Simulation summary

r²SCAN predicts that Zr at the Σ13 (431)[-111] symmetric tilt grain boundary in fcc Cu (one solute atom per 0.98 nm²) (remark: only its sign was checked against measurements) has a change in Griffith work of interfacial separation per solute atom (Rice-Wang, negative if embrittling), solute at the energetically preferred site on either fracture surface of 0.89 eV and a change in work of separation per unit area (solute at its most stable site on either fracture surface) of 0.15 J m-2.
RPBE gives Be solute atom in the [001]-tilt Σ5 (310) symmetric grain boundary of bcc Mo (1 solute atom per 0.78 nm²) (remark: only its sign in r2SCAN was checked against measurements) a change in Griffith work of interfacial separation per solute atom (Rice-Wang, negative if embrittling), solute at the energetically preferred site on either fracture surface of -0.23 eV.